compound; symmetry; system; method; remark; computed bandgap [eV]; experiment
Pd₂LaGeSb; P4/nmm, no. 129; (110) face, 4.5 Å film; r²SCAN+SOC; -; 0.00; -
MoRh2; Pnma; (100) surface, 4.7 Å film; BEEF-vdW; -; 0.00; bulk MoRh2 (ε, hexagonal, P63/mmc): band gap = 0 eV (a metal, no gap)
Ba2Al; C2/m; (010) surface, 6.8 Å film; r²SCAN; -; 0.00; -
Al₂Pd₄YCa; P6̄m2, no. 187; (112̄0) face, 10.8 Å film; HSE12s; -; 0.00; -
SnGeSeTe; Pm, no. 6; -; r²SCAN+rVV10; -; 0.60; -
IrCo2; P-6m2; (11-20) surface, 3.9 Å film; r²SCAN; not the ground state; 0.00; -
InAl2B2As5; Cm; (010) surface, 7.5 Å film; HSE06; -; 1.52; -
IrNaS₂; P3̄m1, no. 164; (101̄0) face, 12.6 Å film; vdW-DF3-opt2; -; 0.31; -
Al₃Ag₄; -; (100) film, about 11 Å thick ({211} on the underlying cubic axes), with Cu for the outermost Ag; HSE06; -; 0.00; -
BiYO₂I₂; P4mm, no. 99; sheet, 1 layer; HSE06+D3; -; 2.73; -
Au₂Cu₂ZrLi; Imm2, no. 44; -; PBEsol; -; 0.00; -
HfRuSb; F-43m; -; r²SCAN+SOC; -; 0.00; -
Hf₂MnIn₂S₆; C2/m, no. 12; -; PBEsol+DMFT; -; 1.21; -
barytocalcite CaBaC₂O₆; -; -; HSE06; -; 6.72; -
Sn₂VTiS₈; P2/m, no. 10; sheet, 2 layers; rVV10; -; 0.00; -
C40 MoSi₂; -; -; rSCAN; doubtful: the gap is so narrow that the bands may be crossed or inverted; 0.14; -
MnMgSi; P4/nmm, no. 129; (100) face, 9.5 Å film; LDA; -; 0.00; -
Mo₃Nb₂Ta; Amm2, no. 38; (010) face, 8.0 Å film; HSE06; -; 0.00; -
Pb₃Mg₂Se₃S₂; Imm2, no. 44; -; HSE06; -; 1.17; -
AlZnCuCa; R3m, no. 160; (112̄0) face, 8.5 Å film; r²SCAN+D3(BJ); -; 0.00; -
Ru₂Sc₃Mg; P4/mmm, no. 123; (110) face, 6.8 Å film; HSE06; -; 0.00; -
PbPdF₆; R3̄m, no. 166; -; PBEsol+DMFT; -; 2.70; -
In₄Rh₅Mn; P4/mmm, no. 123; (101) face, 9.3 Å film; HSE06; -; 0.00; -
GaRh₂V; I4/mmm, no. 139; -; SOGGA; -; 0.00; -